Formula; Space group; Case; Theory; Remark; Result; measured
ZnCaP; #12; +2% [010] uniaxial strain; HSE06 hybrid DFT; -; "a-axis length 9.822 Å; lattice parameter b 4.155 Å; unit-cell edge length c 6.463 Å; density 3.497 g/cm3; average nearest-neighbor distance ⟨d_NN⟩ 2.632 Å; minimum first-shell distance around Ca 2.876 Å"; -
Al₂InNAs₂; #119; -; r2SCAN meta-GGA; -; "a-axis length 3.822 Å; unit-cell edge length c 15.69 Å; density 4.818 g/cm3; average nearest-neighbor distance ⟨d_NN⟩ 2.257 Å; minimum first-shell distance around In 2.557 Å; first-shell In bond distance (max.) 2.557 Å"; -
Cd₄SSeTe₂; #160; -; r2SCAN meta-GGA; -; "a-axis length 4.441 Å; unit-cell edge length c 43.57 Å; density 5.462 g/cm3; average nearest-neighbor distance ⟨d_NN⟩ 2.677 Å"; -
VMoCr₂N₄; #156; -; r2SCAN meta-GGA; -; "a-axis length 2.760 Å; unit-cell edge length c 10.53 Å; density 7.340 g/cm3; average nearest-neighbor distance ⟨d_NN⟩ 2.055 Å; minimum first-shell distance around N 2.027 Å; first-shell N bond distance (max.) 2.125 Å"; -
In2B3As3Sb2; Imm2; at 16 GPa; DFT (PBEsol); doubtful: the k-mesh, or the interpolation on it, may be too coarse; "a-axis length 3.193 Å; unit-cell edge length c 30.24 Å; average nearest-neighbor distance ⟨d_NN⟩ 2.123 Å; In-site bond length averaged over the 4 nearest neighbours 2.677 Å"; -
CdZn4SeTe4; R3m; -2.4% biaxial strain in the (10-10) plane; HSE06 hybrid DFT; -; "a-axis length 4.380 Å; unit-cell edge length c 52.11 Å; density 5.673 g/cm3; average nearest-neighbor distance ⟨d_NN⟩ 2.592 Å; minimum first-shell distance around Se 2.443 Å; first-shell Se bond distance (max.) 2.618 Å"; -
GaAl2NP2; Imm2; at 3 GPa; r2SCAN meta-GGA; -; "a-axis length 3.604 Å; lattice parameter b 10.85 Å; unit-cell edge length c 5.011 Å; density 3.384 g/cm3; average nearest-neighbor distance ⟨d_NN⟩ 2.054 Å; minimum first-shell distance around Al 1.872 Å"; -
InAl₅As₆; #162; -2% [1-100] uniaxial strain; r2SCAN meta-GGA; -; "a-axis length 6.504 Å; unit-cell edge length c 6.090 Å; density 5.130 g/cm3; average nearest-neighbor distance ⟨d_NN⟩ 2.623 Å; minimum first-shell distance around Al 2.593 Å; first-shell Al bond distance (max.) 2.718 Å"; -
BN; #187; +1% [0001] uniaxial strain; r2SCAN+rVV10; -; "a-axis length 2.500 Å; density 2.317 g/cm3; average nearest-neighbor distance ⟨d_NN⟩ 1.444 Å; minimum first-shell distance around B 1.444 Å; first-shell B bond distance (max.) 1.444 Å; avg. transverse strain ε_T 0.001 %"; "unstrained BN (cubic (β), F-43m): density = 3480 kg/m³; unstrained BN (α, hexagonal, P-6m2): a = 2.504, c = 6.661 Å"
Sn₂InAu₂Sb; #115; -; r2SCAN meta-GGA; -; "a-axis length 4.756 Å; unit-cell edge length c 6.705 Å; density 9.505 g/cm3; average nearest-neighbor distance ⟨d_NN⟩ 2.897 Å"; -
Mg₂BaSeS₂; #71; +3% [001] uniaxial strain; r2SCAN meta-GGA; -; "a-axis length 4.114 Å; lattice parameter b 5.228 Å; unit-cell edge length c 13.70 Å; density 3.708 g/cm3; average nearest-neighbor distance ⟨d_NN⟩ 2.679 Å; minimum first-shell distance around S 2.518 Å"; -
ordered AlAs₀.₅Sb₀.₅; #156; at 1 GPa; r2SCAN meta-GGA; -; "a-axis length 4.158 Å; unit-cell edge length c 6.871 Å; density 4.047 g/cm3; average nearest-neighbor distance ⟨d_NN⟩ 2.509 Å; minimum first-shell distance around Al 2.461 Å; first-shell Al bond distance (max.) 2.660 Å"; -